First-principles data

With HSE06, we obtain for the calcium chromium niobium oxide Ca2CrNbO6 (Fm-3m) a sizes of the largest moments within atomic spheres (Cr) of 2.35 μB.
Calculations on Ti3Nb3Au2 intermetallic (R32) with r2SCAN yield a formation energy of -0.30 eV per atom.
Calculations on Ca2RhZn (Amm2) with r2SCAN (remark: metallic, and in good metals electrons carry most of the heat) yield a bulk over shear modulus of 1.88, a longitudinal sound speed of 4.16 km/s, a transverse sound speed of 2.32 km/s, a mean sound speed of 2.59 km/s, a Debye temperature of 267 K and a minimum lattice thermal conductivity of 0.59 W/(m K).
Calculations on Ca2Au3 intermetallic (Cmcm) with r2SCAN yield a width of hyperbolic range of 0.13 eV and a mean interband ε2 from 800 to 2500 nm of 20.
Calculations on the potassium thallium mercury bromide K2TlHgBr5 (Cmc21) with r2SCAN+rVV10 yield a mean Bader basin volume (K) of 22.5 Å³, a mean Bader basin volume (Tl) of 34.6 Å³, a mean Bader basin volume (Hg) of 21.9 Å³ and a mean Bader basin volume (Br) of 39.9 Å³.
Calculations on the lithium scandium bromide Li2ScBr5 (Cm) with r2SCAN+rVV10 yield an electron density of states mass of 7.5 m_e, an effective density of conduction states at 300 K of 5.1e+20 per cm³, a distance to the next conduction band of 0.05 eV, a hole mass of 4.2 m_e, a hole density of states mass of 5.8 m_e and an effective density of valence states at 300 K of 3.5e+20 per cm³.
Calculations on the magnesium cobalt fluoride MgCoF6 (R-3) with r2SCAN+U yield a Curie Weiss temperature of -2.3 K.
With r2SCAN, we obtain for the strontium palladium tin germanide Sr2Pd4Sn3Ge (P-4m2) a width of hyperbolic range of 0.00 eV and a mean interband ε2 from 800 to 2500 nm of 40.
Calculations on AgFr2SbCl6 (Fm-3m) with r2SCAN+rVV10 yield a calculated least direct gap of 2.65 eV, a calculated band gap with spin-orbit coupling of 1.54 eV and a calculated least direct gap with spin-orbit coupling of 2.59 eV.
With r2SCAN, we obtain for MgPdSn intermetallic (P-62m) an absorption of a small sphere in water (400 to 700 nm) of 16 μm²/μm³ and an absorption of a small sphere in water (700 to 1350 nm) of 5.7 μm²/μm³.
With r2SCAN, we obtain for Sc3Ni8Zn (R3m) a volume of 12.9 Å³ per atom.
Calculations on the lanthanum cobalt carbide LaCoC2 (Amm2) with r2SCAN yield a plasma frequency of 1.49 eV, a rms Fermi velocity of 1.99 ×10⁵ m/s, a resistivity times mean free path of 46.3 ×10⁻¹⁶ Ω m², a lowest plasma frequency of 1.39 eV, a highest plasma frequency of 1.59 eV and a resistivity times mean free path along best axis of 42.0 ×10⁻¹⁶ Ω m².
With r2SCAN, we obtain for Y3RhPt2Zn3 intermetallic (P-62m) a unscreened plasma energy of free electrons of 3.58 eV, a least unscreened plasma energy over polarisations of 3.25 eV, a lowest plasmon of 13.81 eV, a plasmonic quality −ε1/ε2 at 633 nm of 0.62, a sunlight absorbed by an opaque piece of 38 % and a daylight through a 10 nm film of 37 %.
Calculations on the lithium strontium iodide Li2SrI4 (C2/m) with r2SCAN+rVV10 yield a formation energy of -1.59 eV per atom.
With r2SCAN+rVV10, we obtain for the cesium neptunium telluride Cs2NpTe3 (Cmcm) a distance to the next valence band of its spin of 0.00 eV.
With r2SCAN, we obtain for ZnBaPF (P4/nmm) a r2SCAN gap without the coupling of 0.72 eV.